Calculated properties

Calculations on La₂IrS (R-3m) with r2SCAN+rVV10 yield a density of states at the Fermi level of 0.59 per eV per atom.
Calculations on TlH₃F₄ (R-3c) with r2SCAN shifted to the HSE06 gap+SOC yield a direct absorption edge (α = 1 μm⁻¹) of 6.38 eV, a calculated energy difference ΔE (absorption onset minus band gap) of 0.41 eV, a direct absorption edge (α = 10 μm⁻¹) of 6.43 eV, a direct absorption coefficient at 589 nm of 0.00 per μm and a theoretical maximum power conversion efficiency of a 0.5 μm thick solar cell from direct absorption of 0.0 %.
With DFT-r2SCAN, we obtain for Ti₆CuGa₂ (P-62m) an electron occupation of the 3d subshell per titanium atom of 2.9, an EF-referenced center of mass of the occupied Ti 3d partial DOS of -1.21 eV, an electron occupation of the 3d subshell per copper atom of 9.6, an EF-referenced center of mass of the occupied Cu 3d partial DOS of -4.02 eV, an electron occupation of the 4s subshell per gallium atom of 1.2 and an EF-referenced center of mass of the occupied Ga 4s partial DOS of -6.56 eV.
Calculations on YMn₆Al₆ (Imm2) with DFT-r2SCAN yield a rigidity modulus of 78.8 GPa, a Young's modulus of 182 GPa, a lateral contraction ratio ν of 0.15, a ρ of 4.75 g cm⁻³, a B of 87.4 GPa and a universal anisotropy of 0.12.
With r2SCAN+rVV10, we obtain for tin dichloride difluoride (P-1) an energy above the hull (EAH) of 37 meV/atom, a cohesive energy of the solid of 3.51 eV/atom, a ρ of 3.42 g cm⁻³ and a formation energy with SOC of -1.932 eV/atom.
With DFT-r2SCAN, we obtain for LaGa₆ (P4/nbm) a volume of 20 Å³ per atom.
With r2SCAN+rVV10, we obtain for NaPbBiO3 (P21/m) an electron effective mass m* (in-plane) of 0.68 m₀, a conduction-band density-of-states effective mass of 1.7 m₀, a CB effective density of states at 300 K of 5.4e+19 cm^-3, a splitting between the lowest and second-lowest conduction bands of 0.35 eV, an effective mass of holes of 2.8 m₀ and an intralayer hole effective mass of 2.8 m₀.
With DFT-r2SCAN, we obtain for Y₃MgAu₂ (P4/mmm) an Y 4d PDOS at EF (states/eV/Y atom) of 0.88 and an Au 5d PDOS at EF (states/eV/Au atom) of 0.083.